{"formula": "4H-SiC", "case": "manganese atom occupying a silicon lattice site, 4H polytype, charge 0, spin 3/2, on the hexagonal site of Si, about C3v symmetry, nucleus: C with 3 Si at 1.84 to 1.85 Å and 1 Mn at 2.00 Å, 2.0 Å from the atom with the most spin", "xc": "r2SCAN on HSE06 geometries", "remark": "may be spin-contaminated", "spin density integrated over the atom's Voronoi cell [electrons]": 0.076}
{"formula": "alpha-quartz SiO₂", "sg": "P3₂21", "case": "arsenic atom occupying a silicon lattice site next to a hydrogen interstitial defect, charge +1, spin 1/2, about C1 symmetry, nucleus: Si with 4 O at 1.60 to 1.65 Å, 3.19 Å from the atom with the most spin", "xc": "HSE06", "remark": "this charge is never the stable one", "spin density integrated over the atom's Voronoi cell [electrons]": 0.005, "spin-up minus spin-down s occupation in the atom's PAW sphere [electrons]": 0.002, "integrated p spin density inside the atomic PAW sphere [electrons]": 0.003, "d-orbital spin population in the atom's PAW sphere [electrons]": 0.001}